Simulation summary

| Crystal | Symmetry | System | Method | Work of adhesion to Al(111) from a machine-learning potential (structure relaxed with the potential, not with DFT) [J m⁻²] | Wetting ratio with the aluminum (111) surface predicted by a machine-learning force field on a geometry optimised by that force field and not by DFT | Interfacial energy γ_int against Al(111) computed and optimized with a machine learning interatomic potential without DFT optimization [J m⁻²] |
|---|---|---|---|---|---|---|
| YMg2In3 | No. 65 | partner: Al(111) | a learned potential, on a structure that it relaxed and DFT didn't | 1.63 | 0.76 | 0.36 |